- GaAlSc2N4 (Pm, no. 6), P = 10 GPa: DFT-PBEsol hole mass (harmonic mean over directions) 0.421 m_e
- LaFCl2 (R3m, no. 160), P = 4 GPa: HSE06+D3 hole mass (harmonic mean over directions) 0.866 m_e
- wurtzite CdS, -0.5% uniaxial strain parallel to [1-100]: DFT-PBEsol hole mass (harmonic mean over directions) 0.337 m_e, energy relative to the unstrained cell 0.125 meV/atom, uniaxial stress, positive in tension -0.246 GPa [lab value: unstrained CdS (wurtzite, P63mc): hole mass = 0.8 m_e]
- Al8GaInAs4P6 (Pm, no. 6), +1.5% (001) biaxial strain: TASK hole mass (harmonic mean over directions) 0.332 m_e
- Pd2TiZrSi2 (R3m, no. 160), +0.8% (11-20) biaxial strain: DFT (r2SCAN) hole mass (harmonic mean over directions) 0.695 m_e, median energy of the optical transitions 2.823 eV, energy relative to the unstrained cell 1.763 meV/atom, mean in-plane stress, positive in tension 2.065 GPa
- Pb2SnZnTe4 (Pm): DFT (r2SCAN) hole mass (harmonic mean over directions) 0.530 m_e, median energy of the optical transitions 3.320 eV
- ZrAu3NaTe4 (P-42m, no. 111): DFT (LDA) hole mass (harmonic mean over directions) 0.562 m_e
- SnMg2SiAs4 (I-4, no. 82), biaxially strained by +2% in the (100) plane, cell otherwise fixed: DFT-PBEsol hole mass (harmonic mean over directions) 0.183 m_e, median energy of the optical transitions 3.331 eV, energy relative to the unstrained cell 7.406 meV/atom, mean in-plane stress, positive in tension 2.260 GPa